Computed values

Within WC, BaLaCu<sub>2</sub>Bi<sub>2</sub> [P-3m1] is found to have an average DOS within approximately ±0.2 eV of the Fermi level of 0.555 states/eV per atom.
Within rVV10, PbSe [I4/mmm] (external pressure of 2 GPa) is found to have a minimum optical phonon frequency ω<sub>min</sub> at the Γ point (imaginary modes negative) of 32.40 1/cm.
Within r2SCAN, ordered InAs<sub>0.5</sub>Sb<sub>0.5</sub> [Pmn2<sub>1</sub>] (remark: without LO-TO splitting) is found to have a top zone-centre optical mode of 212 1/cm.
Within r2SCAN, Pt<sub>7</sub>Ni [Fm-3m] is found to have an average DOS within approximately ±0.2 eV of the Fermi level of 1.377 states/eV per atom, a degree of spin polarisation around E<sub>F</sub> of -32.78 % and a maximum spin magnetic moment on a single atom of 1.139 μB.
Within PBEsol, Y<sub>6</sub>C<sub>3</sub>Se<sub>2</sub>S [C2/m] (external pressure of 4.5 GPa) is found to have a V/N of 18.4 Å3/atom.
Within SOGGA, V<sub>2</sub>CuC [R3m] is found to have a computed energy gap of 0.00 eV.
ScAgCuIn [F-43m] (-1% biaxial strain parallel to (001)) was studied in SG4, where its V/N equals 17.2 Å3/atom.
HfZrZnIn [I4/mmm] was studied in r2SCAN, where its volumetric mass density equals 9.428 g cm⁻³, its average nearest-neighbor distance equals 2.927 Å, its cell length a equals 4.331 Å, its c equals 16.90 Å, its Zr–neighbour distance averaged over the 12 closest atoms equals 3.039 Å and its Hf–neighbour distance averaged over the 12 closest atoms equals 3.041 Å.
Within PBEsol, Rb<sub>2</sub>AgAsF<sub>6</sub> [Fm-3m] (fixed Rb<sub>2</sub>NaAsF<sub>6</sub> cell) is found to have a minimum optical phonon frequency ω<sub>min</sub> at the Γ point (imaginary modes negative) of -70.26 1/cm, an average high-frequency dielectric constant of 3.267, a directionally averaged long-wavelength refractive index of 1.808 and a birefringence (n<sub>e</sub> − n<sub>o</sub>) of 0.000.
HfTiMnRu [P4mm] was studied in PBEsol, where its formation enthalpy equals -0.47 eV atom⁻¹.
Within PET-OMat-S (machine-learned potential), Y<sub>4</sub>As<sub>3</sub>N [Pm-3m] is found to have a bulk modulus B of 78 GPa.
ScAlSi<sub>2</sub>O<sub>7</sub> [C2] (fixed LuAlSi<sub>2</sub>O<sub>7</sub> cell) was studied in r2SCAN, where its average nearest-neighbor distance equals 1.700 Å and its average distance from the Sc site to its 6 nearest neighbors equals 2.192 Å.
Within HSE12s, Ca<sub>2</sub>Cu<sub>2</sub>Ga [C2/m] is found to have a computed energy gap of 0.00 eV.
Cu<sub>3</sub>PS<sub>4</sub> [Pmn2<sub>1</sub>] was studied in optB88-vdW, where its computed energy gap equals 0.99 eV.
ordered Ga<sub>0.25</sub>Al<sub>0.75</sub>P<sub>0.75</sub>As<sub>0.25</sub> [Amm2] was studied in HSE06, where its formation enthalpy equals -0.65 eV atom⁻¹.
Within HSE06, MnGa [Cmcm] (shear strain of +3.6% between the [100] and [010] directions) is found to have an average DOS within approximately ±0.2 eV of the Fermi level of 0.433 states/eV per atom, a degree of spin polarisation around E<sub>F</sub> of -46.50 %, a maximum spin magnetic moment on a single atom of 4.063 μB, a strain energy of 1.045 meV atom⁻¹ and a τ<sub>shear</sub> of 0.650 GPa.